Calculated properties

Q: What does r²SCAN shifted to the HSE06 gap give for CsCr3S3 [P63/m]?
A: The 589 nm absorption coefficient due to k-conserving transitions is 5.7 per μm.

Task: estimate the r²SCAN shifted to the HSE06 gap result for monoclinic bismuth ruthenium oxide (Bi₂RuO₆) [C2/m].
Answer: 589 nm absorption coefficient due to k-conserving transitions 43 per μm